At the DFT-LDA level, Zr2Co2Li (space group Immm) shows a V/N of 14.6 Å3/atom.
At the HSE06 hybrid DFT level, monoclinic GaIn3N2Sb2 (space group Pm, no. 6) (uniaxial [001] strain of +2.4%, laterally clamped) (remark: doubtful: the average over energy may be far from the value at the Fermi level itself, and can even change the other way) shows a mean density of states in a window of roughly ±0.2 eV centred on E_F of 0.248 states/eV per atom.
At the DFT (PBEsol) level, tetragonal Ba2AgAu4Sb3 (space group P-4m2, no. 115) (+2.25% strain applied along the [110] axis) shows a mean density of states in a window of roughly ±0.2 eV centred on E_F of 0.275 states/eV per atom, a strain-induced change in total energy of 1.130 meV per atom and an axial stress under uniaxial loading (tensile positive) of 0.758 GPa.
At the OFR2 level, Ti3NbCu2 (space group P4/mmm) (+1.2% biaxial strain in the (100) plane) shows a mean density of states in a window of roughly ±0.2 eV centred on E_F of 1.477 states/eV per atom.
At the vdW-DF-cx level, tetragonal GeSi7 (space group P-4m2, no. 115) shows a V/N of 21.0 Å3/atom.
According to RS-DDH, YbIn2O4 (space group C2/m) (+4.5% shear strain between [0001] and [1-100]) (remark: 4f levels left out) has a theoretical direct band gap of 2.183 eV.
At the r2SCAN meta-GGA level, tetragonal Fe2CoAlC (space group P4/mmm, no. 123) (6 GPa) (remark: doubtful) shows an orbital part of the moment on the most strongly magnetic element of 0.030 μ_B.
At the AM05 level, trigonal In2PSb (space group P3m1, no. 156) shows a theoretical band-gap energy of 0.00 eV.
At the HSE06+BSE level, Y6WO12 (space group R-3) (+2% uniaxial strain along [0001]) shows an E_b (lowest direct exciton) of 1.126 eV, an energy of the first bright exciton of 4.078 eV and a refractive index at λ = 589 nm from the Bethe–Salpeter equation of 2.156.
According to r²SCAN+rVV10, Mn3Sn (space group Fm-3m) (-1.5% uniaxial strain along [001]) (remark: not the ground state) has a total magnetic moment per atom of 2.74 Bohr magnetons per atom.
According to DFT (PBEsol), monoclinic Ba2Sr4N3H3 (space group C2/m, no. 12) (under biaxial strain of +1% in the (010) plane) has an electron effective mass m* of 0.55 m_e.
According to mBJ, orthorhombic Al2PAs (space group Pmn21, no. 31) (+2.4% strain applied along the [010] axis) has a directional harmonic mean hole mass ⟨1/m_h*⟩⁻¹ of 0.446 m_e.
According to LAK, pyrite platinum pernitride (+1.5% strain applied along the [001] axis) (remark: doubtful) has an electron effective mass m* of 0.58 m_e.
At the DFT (PBEsol) level, UNiP2 (space group P4/nmm) shows a V/N of 15.3 Å3/atom.
At the SevenNet-l3i5 (machine-learned potential) level, tetragonal K2TlNbO4 (space group I-42m, no. 121) shows a formation energy per atom of -1.93 eV atom⁻¹.
According to DFT (PBEsol), tetragonal MgNi8 (space group I4/mmm, no. 139) (moments aligned ferromagnetically) has a V/N of 10.9 Å3/atom.